Within r2SCAN+U, cubic MnTl$_2$F$_6$ (Fm$\bar{3}$m) is found to have a Mn-site μ$_{spin}$ magnitude (incl. SOC) of 2.49 Bohr magnetons.
Within r2SCAN, KEu2TaO6 (C2/m) is found to have a Eu-site μ$_{spin}$ magnitude (incl. SOC) of 5.94 Bohr magnetons and a net spin moment with SOC of 11.95 μB per formula unit.
half-Heusler NbCoSb (F-43m) was studied in r2SCAN, where its Nb-site μ$_{spin}$ magnitude (incl. SOC) equals 0.29 Bohr magnetons, its Co-site μ$_{spin}$ magnitude (incl. SOC) equals 0.61 Bohr magnetons and its net spin moment with SOC equals 0.98 μB per formula unit.
cubic IrFeMnTa (F$\bar{4}$3m) was studied in r2SCAN, where its Ta-site μ$_{spin}$ magnitude (incl. SOC) equals 0.24 Bohr magnetons, its Mn-site μ$_{spin}$ magnitude (incl. SOC) equals 3.63 Bohr magnetons, its Fe-site μ$_{spin}$ magnitude (incl. SOC) equals 1.65 Bohr magnetons, its Ir-site μ$_{spin}$ magnitude (incl. SOC) equals 0.26 Bohr magnetons and its net spin moment with SOC equals 5.03 μB per formula unit.